Simulation summary

Within DFT-HSE06, Hg2Be4Se3Te3 [P3m1] is found to have a calculated direct band gap of 0.603 eV and a hole conductivity effective mass (directional harmonic mean) of 0.335 m_e.

CsAuHgS2 (cesium gold mercury sulfide) [Cmme, No. 67] was studied in DD-RSH-CAM, where its calculated direct band gap equals 3.299 eV.

Within r2SCAN+rVV10, Al3InS4F4 [P3m1, No. 156] is found to have a calculated direct band gap of 4.071 eV.

FeSbTe [P21/c] (+1.5% uniaxial strain along [100]) was studied in DFT-r2SCAN, where its calculated direct band gap equals 0.501 eV.

Within MN12-SX, Al2SSe2 [I41md, No. 109] (at 2 GPa) is found to have a calculated direct band gap of 3.400 eV and an optical transition energy (median) of 7.258 eV.

Within PBE0, pseudowollastonite-type strontium metasilicate (under biaxial strain of -1% in the (010) plane) is found to have a calculated direct band gap of 7.245 eV.

Experimentally, unstrained CdO (Fm-3m) has a smallest direct gap of 2.3 eV (approximate). Within DFT-HSE06, cadmium monoxide [Fm-3m, No. 225] (-1.5% axial strain in the [001] direction) is found to have a calculated direct band gap of 2.170 eV, an E_strained − E_unstrained of 1.413 meV atom⁻¹ and a uniaxial stress (tension positive) of -2.216 GPa.

bismuth disulfide [C2/m, No. 12] (+1.6% axial strain in the [001] direction) was studied in r2SCAN+rVV10, where its calculated direct band gap equals 1.561 eV.